Simulation summary

* rocksalt rubidium bromide, structure relaxed with r2SCAN+rVV10: r²SCAN+rVV10 with independent particles and r²SCAN+rVV10's gap high-frequency dielectric constant ε_∞ 2.66; vs measured: electronic permittivity 2.33 (NaCl structure, square of refractive index)
* orthorhombic bismuth tantalate: LDA high-frequency dielectric constant ε_∞ 6.04
* rhombohedral LN (space group R3c, rhombohedral): r²SCAN0 high-frequency dielectric constant ε_∞ 4.31; vs measured: electronic permittivity 4.5 (single crystal, at 1060 nm, square of refractive index at 1.06 um)
* CaV2O6 (space group C2/m): BLYP (remark: it relaxed far from the starting structure) high-frequency dielectric constant ε_∞ 3.73
* potassium metavanadate (space group Pbcm, orthorhombic), structure relaxed with r2SCAN+rVV10: r²SCAN high-frequency dielectric constant ε_∞ 3.22
* BiCu3O2(SeO3)2Cl francisite, structure relaxed with r2SCAN+rVV10: r²SCAN+rVV10 with independent particles and r²SCAN+rVV10's gap high-frequency dielectric constant ε_∞ 5.04
* double perovskite Ca2InNbO6: B3LYP high-frequency dielectric constant ε_∞ 4.16
* rocksalt rubidium iodide: PBE0 high-frequency dielectric constant ε_∞ 2.59; vs measured: electronic permittivity 2.59